Simulation summary

ferroelectric orthorhombic HfO$_2$, W incorporated on the Hf sublattice (W$_\text{Hf}$), charge -1, spin 3/2, about C1 symmetry, nucleus: O with 3 Hf at 2.10 to 2.23 Å and 1 W at 2.23 Å, 2.23 Å from the atom with the most spin by r2SCAN on HSE06 geometries (remark: the electron may be partly the host's own) => ¹⁷O quadrupole coupling constant -1.78 MHz, Voronoi spin population of the atom 0.072 electrons
Y-doped SrZrO$_3$ perovskite with 1 Y on Zr sites and 1 interstitial hydrogen per 8 f.u., zero-stress geometry in P1, lowest-energy atomic arrangement found, axes chosen so that a$_{pc}$ ≤ b$_{pc}$ ≤ c$_{pc}$ by DFT (LDA) (remark: not checked against measurements) => a 4.046 angstrom, length of lattice vector b 4.073 angstrom, c-axis lattice constant 4.115 angstrom, volume per formula unit 67.80 Å3, ⟨B–X–B⟩ angle (B = octahedral cation, X = bridging anion) 152.3 degrees, maximum absolute deviation of the lattice angles α, β, γ from 90° 0.7 degrees
SiO$_2$(101) (α-cristobalite, 4.9 single silanols/nm²), band of the O-H stretch of weakly hydrogen-bonded OH bonded to Si (the lower in wavenumber of 2 such; one mode per cell) at the reacting site before the step O-H* + Hf(NEt2)4 → O-Hf(NEt2)3* + HNEt2, 1.6 nm² supercell by DFT-PBEsol (remark: not checked against measurements) => absolute IR intensity A per cell (E-field perpendicular to the surface) 15 km/mol
the reaction CH3CH2OH* → CH3CHOH* + H* on Ir(111) precovered with 2.9 PF3 per nm², 1.03 nm² cell by optB88-vdW//rev-vdW-DF2 (remark: the same calculation in rev-vdW-DF2 missed its lab check on clean surfaces' barriers) => intrinsic activation energy of the surface step, from the adsorbed reactant 0.75 eV, reverse barrier height, E$_b$,rev, from products at infinite separation on the surface 0.96 eV, E$_{TS}$(covered) − E$_{TS}$(clean), both relative to the gas phase -0.10 eV
regular Ge-Ge bond with added 2 F near the interface of GeO$_2$ on Ge(001), 1.1 Å on the germanium side of interface no. 1 by DFT (r2SCAN) (remark: one site in one model; not checked against measurements) => binding energy (positive if bound) relative to 2 separate atoms of interstitial F 7.5 Å into the Ge (Fermi level at the VBM of Ge) 2.68 eV, binding energy (positive if bound) relative to 2 separate atoms of interstitial F 7.5 Å into the Ge (Fermi level at mid-gap of Ge) 2.42 eV, binding energy (positive if bound) relative to 2 separate atoms of interstitial F 7.5 Å into the Ge (Fermi level at the CBM of Ge) 2.16 eV
anatase TiO$_2$(101), fluorinated, with 5.2 terminal F and 5.2 bridging F nm⁻², etch step *TiF + HCl(g) → *TiF-Cl + H (on 1 O), where Cl is shared with Ti (HCl splitting its H-Cl bond), at a site with one Ti that starts bonded to O at 1.86, O at 1.93, O at 1.93, O at 1.96, O at 2.00 and F at 1.98 Å, 1.16 nm² cell by r2SCAN+rVV10 (remark: not checked against measurements; a lower path may exist) => intrinsic activation barrier (referenced to the adsorbed reactants) 1.97 eV, transition-state energy relative to the separated reactants 1.76 eV, reverse activation energy 0.73 eV, overall energy barrier (largest rise from any state to a later one) 1.97 eV
the reaction SiH3N(CH3)2* → N(CH3)2* + SiH3* on Ni/Si-terminated NiSi(111) precovered with 1.9 acac per nm², 1.54 nm² cell, acac: acetylacetonate by optB88-vdW//rev-vdW-DF2 (remark: the same calculation in rev-vdW-DF2 missed its lab check on clean surfaces' barriers; an adsorbed state may be short-lived; no saddle, and the path may rise further) => peak energy of the proposed reaction pathway with respect to the adsorbed reactant 0.48 eV
rutile GeO2 (P42/mnm) with Cl on 2.08% of the O sites (1.5×10²¹ cm⁻³), periodic array of neutral dopants, at the undoped r2SCAN lattice, no spin-orbit coupling by HSE06 on r2SCAN geometries (remark: not checked against measurements) => doping-induced valence band edge shift (aligned at the host cores) -0.016 eV, retained spectral weight at the valence band maximum (VBM) 96 %, Cl-projected weight of the valence-band edge 2.5 %, doping-induced conduction band edge shift (aligned at the host cores) -0.167 eV, Bloch character retained by the conduction band edge 98 %, atom-projected weight of Cl at the conduction band edge E$_C$ 1.3 %
bare θ-TaN(0001), ending in Ta, ordered monolayer of the phosphonic acid C10H6F17O3P (R-PO(OH)2 → RPO3H* + ½ H2, R = 1H,1H,2H,2H-perfluorodecyl), 2.69 molecules per nm², 1 per cell by rev-vdW-DF2 (remark: a packing that reacted further is lower, so the layer may not last) => tail gauche bond count 0 per cell, average number of bonds anchoring the adsorbate to the surface 3 per molecule, mean molecule–substrate oxygen–tantalum bond distance 2.19 angstrom
bare (10-10) β-Si$_3$N$_4$, C atom (bonded to 3 H and O) of intact adsorbed MeOH, areal coverage of 0.76 per square nanometer by r2SCAN+rVV10 => shortest C-H bond distance 1.08 angstrom, longest C–H bond length 1.09 angstrom, d_C-O 1.48 angstrom, vertical distance above the highest heavy atom of the adsorbate-free surface 2.8 angstrom
Si$_2$N$_2$O (Cmc2$_1$), O-Al pair (O$_\text{N}$–Al$_\text{Si}$), charge -1, spin 1/2, about C1 symmetry, nucleus: N with 3 Si at 1.73 to 1.74 Å, 2.73 Å from the atom with the most spin by hybrid DFT (HSE06) (remark: this charge is never the stable one) => ¹⁴N HFC principal value A$_{ii}$ (lowest in magnitude) 5.50 MHz, intermediate-magnitude principal value of the ¹⁴N hyperfine tensor 5.52 MHz, principal ¹⁴N hyperfine coupling constant of largest magnitude 12.2 MHz, core-polarization contribution to the ¹⁴N isotropic hyperfine coupling constant -1.95 MHz
clean Mo(110) surface, band of the C-H stretch of CH bonded to two C and two Mo (4 modes per cell) at the reacting site before the step C5H5* → C5H4* + H* (earlier: Cp is adsorbed alone), 1.1 nm² supercell by r2SCAN+rVV10 (remark: such values missed their lab check in r2SCAN+rVV10) => lowest harmonic normal-mode frequency within the band 3115 cm⁻¹, upper end of the band's harmonic frequency range 3134 cm⁻¹
ZrSiO4 (I41/amd), vacancy of O next to a vacancy of O, charge -3, spin 1/2, about C1 symmetry, nucleus: Zr with 6 O at 2.20 to 2.68 Å and 1 Zr at 3.09 Å, with the most spin by PBEsol on HSE06 geometries (remark: hardly checked against measurements for such a metal; the orbital term is left out, and may be large; the isotropic part lacks core polarization) => ⁹¹Zr anisotropic hyperfine coupling constant b (A∥ = a + 2b) 14.2 MHz
TiTaN2 (I41/amd), Cd on N's site, an ordered alloy by DFT (r2SCAN) => net Bader charge of cadmium -0.58 e, μ(Cd) 0 μ_B, relaxation volume 18.5 Å3, shortest cadmium-titanium distance 2.37 angstrom, shortest cadmium-tantalum distance 2.49 angstrom, shortest cadmium-nitrogen distance 2.71 angstrom
reaction Rh(EtCp)(chd)* → Rh(chd)* + (EtCp)* on Rh(211) precovered with 7.9 NH per nm², 1.78 nm² cell, chd: 1,3-cyclohexadiene by rev-vdW-DF2 (remark: this method missed its lab check on clean surfaces' barriers; only an estimate, as no saddle converged; it binds differently on the clean surface; the clean surface's value is doubtful) => E$_{TS}$(covered) − E$_{TS}$(clean), both relative to the gas phase 3.96 eV
surface reaction NH$_3$_ads → NH$_2$_ads + H_ads on Ru(0001) with 2.9 × 10¹⁴ cm⁻² of preadsorbed CH$_2$CHCH$_2$, 1.02 nm² surface supercell by harmonic transition-state theory on RPBE//rev-vdW-DF2 => log10 of the rate constant of the forward reaction in s⁻¹ at 200 °C 3.7, log10 of the rate constant of the forward reaction in s⁻¹ at 300 °C 5.4, log10 of the rate constant of the forward reaction in s⁻¹ at 400 °C 6.6, log10 of the site-normalized backward rate constant in s⁻¹ at unit coverages, 300 °C 3.0
aqueous cleavage of the Ge-N bond of Ge(OH)3-NHGeH3 (a cluster model of germanium oxynitride) by water, associative mechanism, in pure water, 3 extra water molecules treated explicitly by r2SCAN-D4/SMD//B3LYP-D4 (remark: this method missed its lab check) => Gibbs free energy of the reactant complex relative to the separated reactants at 25 °C 4.0 kJ/mol, ΔG(separated reactants → TS1) for Ge-O formation with 2 H transfers at 25 °C 34.1 kJ/mol, Gibbs free energy change for forming the intermediate adduct from the separated reactants at 25 °C -10.3 kJ/mol, G(TS2) − G(separated reactants) for the Ge–N bond-breaking step at 25 °C 6.9 kJ/mol, Gibbs free energy of the product complex relative to the separated reactants at 25 °C -6.7 kJ/mol
TiSi thermal ALD on TiSi(210), Si-terminated (axes b < c < a), Ti(N(CH$_3$)$_2$)4 dose followed by Si$_2$H$_6$ dose, doses: 10 Pa for 2 s then 100 Pa for 10 s, with 5 s purges by a mean-field microkinetic model on rev-vdW-DF2 (worse than guessing on published processes) (remark: this model missed its lab check; growth from the precursor alone may be false; the model has no sink for the precursor's carbon, so any that stays limits growth; saturation is unsure, as dense layers rebuild the surface; no growth of TiSi, with solid C favoured; that may be false, as this functional puts deposition too far uphill; not yet steady) => net growth per cycle (GPC) of Si at 200 °C 0.17 atoms/nm², net growth per cycle (GPC) of Ti at 200 °C 0.084 atoms/nm²
a-GaZnO (Ga:Zn = 1:1), Ga atom (bonded to 4 O at 1.84 to 1.87 Å) (the higher in coupling of 2 such), sample 7, generated by quenching, no defect introduced by HSE06 on r2SCAN geometries (remark: such values missed their lab check; a learned potential made the glass) => ⁷¹Ga C_Q 16.4 MHz
bare Si(100) slab with p(2×2) dimer buckling, F atom (bonded to C; one of 6 alike) of intact adsorbed hexafluoroacetylacetone (enol), areal coverage of 0.85 per square nanometer by r2SCAN ΔSCF on r2SCAN+rVV10 geometries (remark: not checked against measurements) => core-level F 1s binding-energy shift relative to F bonded to C in gaseous Hhfac, a mean over 6 such atoms -1.42 eV, initial-state part of the F 1s shift (relative to F bonded to C in gaseous Hhfac, a mean over 6 such atoms) -0.27 eV, final-state (screening) part of the F 1s shift (relative to F bonded to C in gaseous Hhfac, a mean over 6 such atoms) -1.15 eV
3C-SiC (F-43m), Fe incorporated on the Si sublattice (Fe$_\text{Si}$), 3C polytype, q = +1, S = 1/2, ≈D$_{2d}$ by PBEsol on HSE06 geometries (remark: the ground state is unsure; may be spin-contaminated; not a gapped ground state in this method) => net unpaired spin on all carbon atoms combined -0.02 electrons, net unpaired spin on all iron atoms combined 0.93 electrons, net unpaired spin on all silicon atoms combined 0.09 electrons
beta-Ga$_2$O$_3$ (C2/m), Mg-In pair (Mg$_\text{Ga}$–In$_\text{Ga}$), charge +1, spin 1, on the Ga site with 6 O at a mean 2.00 Å and the Ga site with 6 O at a mean 2.00 Å, about C1 symmetry, nucleus: Mg with 6 O at 1.96 to 2.15 Å, part of the defect, 2.15 Å from the atom with the most spin by r2SCAN on HSE06 geometries => ²⁵Mg quadrupolar coupling constant C$_Q$ -9.01 MHz, Voronoi spin population of the atom -0.009 electrons
gas-phase dissociative electron attachment e⁻ + HNsBu2 → CH3CH2CH(CH3)NHC(CH3)CH2CH3⁻ + H, parent molecule: di-sec-butylamine by CCSD(T)//ωB97X-D3(BJ) (remark: not checked against measurements) => thermodynamic threshold (T = 0 K) 3.78 eV
a-InGaZnO (In:Ga:Zn = 3:2:1), Ga atom (bonded to 4 O; to 5 O without the defect; 3.00 Å from the defect) at interstitial H (charge -1; as a hydroxyl; nearest metals Ga at 2.4 Å, In at 2.7 Å, Ga at 2.8 Å, Ga at 3.0 Å and Ga at 3.0 Å) by DFT (r2SCAN) (remark: such values missed their lab check; a learned potential made the glass; metals trap two of the electrons, and in HSE06 such forms are almost never as stable as charge +1) => ⁷¹Ga C_Q 23.4 MHz, EFG asymmetry parameter η 0.61